Calculated properties

Formula	Space group	Method	Result
Ni8Co2Mn	C2/m	r²SCAN	electrons per atom (filled shells, Mn 3d) 5.7; band centre from the Fermi level (filled shells, Mn 3d) -2.67 eV; electrons per atom (filled shells, Co 3d) 7.7; band centre from the Fermi level (filled shells, Co 3d) -3.05 eV; electrons per atom (filled shells, Ni 3d) 8.8; band centre from the Fermi level (filled shells, Ni 3d) -2.34 eV
Ca2YHfSb4	P2/m	r²SCAN+rVV10	electrons per atom (filled shells, Y 4d) 2.0; electrons per atom (filled shells, Hf 5d) 2.8; electrons per atom (filled shells, Sb 5s) 1.6; band centre from the Fermi level (filled shells, Sb 5s) -8.64 eV; electrons per atom (filled shells, Sb 5p) 4.2; band centre from the Fermi level (filled shells, Sb 5p) -1.73 eV
Rh3BaBAs	Cmcm	r²SCAN	electrons per atom (filled shells, Ba 5p) 5.9; band centre from the Fermi level (filled shells, Ba 5p) -13.04 eV; electrons per atom (filled shells, Rh 4d) 8.4; band centre from the Fermi level (filled shells, Rh 4d) -2.66 eV; electrons per atom (filled shells, B 2p) 2.3; band centre from the Fermi level (filled shells, B 2p) -4.39 eV
CoNiAs2S2	P2_1	r²SCAN	electrons per atom (filled shells, As 4p) 3.3; band centre from the Fermi level (filled shells, As 4p) -4.12 eV; electrons per atom (filled shells, S 3p) 4.5; band centre from the Fermi level (filled shells, S 3p) -4.77 eV
ZrUK2S6	P2_1/c	r²SCAN+rVV10	electrons per atom (filled shells, S 3p) 4.6; band centre from the valence band top (filled shells, S 3p) -2.07 eV
MoFeO4Cl	P4/nmm	r²SCAN+U	electrons per atom (filled shells, Cl 3p) 5.6; band centre from the valence band top (filled shells, Cl 3p) -0.93 eV
NdPr2Rb3O6	C2/m	r²SCAN	electrons per atom (filled shells, Rb 4p) 5.9; band centre from the valence band top (filled shells, Rb 4p) -9.89 eV; electrons per atom (filled shells, Pr 5d) 1.3; band centre from the valence band top (filled shells, Pr 5d) -1.38 eV; electrons per atom (filled shells, Nd 5d) 1.3; band centre from the valence band top (filled shells, Nd 5d) -1.37 eV
C12H6N2O9Re2	P-1	r²SCAN+rVV10	electrons per atom (filled shells, N 2p) 3.8; band centre from the valence band top (filled shells, N 2p) -5.84 eV; electrons per atom (filled shells, H 1s) 0.6; band centre from the valence band top (filled shells, H 1s) -6.58 eV